compound  symmetry  case  method  remark  result  expt.
Co3Pd2Ni3  P3m1, trigonal  -  EAM (force field)  -  C44 46.58 GPa; polycrystalline Poisson's ratio ν (Hill average) 0.344; polycrystalline longitudinal sound velocity 4.905 km s⁻¹; S-wave velocity of the polycrystalline material 2.390 km s⁻¹; θD from elastic constants 347.6 K  -
Mn2Ge  P63/mmc  -1% uniaxial strain along [0001]  PET-OMat-S (machine-learned potential)  -  energy relative to the unstrained structure 0.800 meV per atom; uniaxial stress (+ tensile, − compressive) -2.090 GPa  -
Pd2BiTe  P-6m2, hexagonal  -2.4% uniaxial deformation along [1-100]  BLYP  -  density of electronic states g(E) within roughly 0.2 eV on either side of the Fermi level 0.494 states/eV per atom; Fermi-surface average of vF 5.957 10⁵ m/s  -
CaHfPb2O6  P4mm, tetragonal  -  DFT-PBEsol  -  cell volume per atom 14.5 Å³/atom  -
Sr3Ni  P6_322, hexagonal  -  DFT-r2SCAN  -  cell volume per atom 41.1 Å³/atom  -
Au2Ag2Ga  P4/mbm, tetragonal  -  SevenNet-l3i5 (machine-learned potential)  without LO-TO splitting  highest Γ-point phonon frequency 195 cm⁻¹  -
Co2Al2Cu3  I4mm, tetragonal  -  DFT-PBEsol  -  calculated bandgap energy 0.00 eV  -
PbO2  I41/amd  -  DFT-PBEsol  -  ΔEf -0.86 eV atom⁻¹  PbO2 (plattnerite, P42/mnm): formation enthalpy = -277.4 kJ/mol, or -0.9584 eV/atom (298.15 K)
LaAlS3  Pm-3m, cubic  -  DFT-HSE06  -  calculated bandgap energy 0.51 eV  -
In2AgSb  P4/mmm, tetragonal  -  DFT-HSE06  -  calculated bandgap energy 0.00 eV  -
PbCdSn2Se4  Imma, orthorhombic  -  PET-MAD-S 1.6 (machine-learned potential)  -  compression modulus 51 GPa  -
Zr2Ti2CN3  R3m, rhombohedral  +2.4% uniaxial deformation along [0001]  DFT (LDA)  -  density of electronic states g(E) within roughly 0.2 eV on either side of the Fermi level 0.349 states/eV per atom  -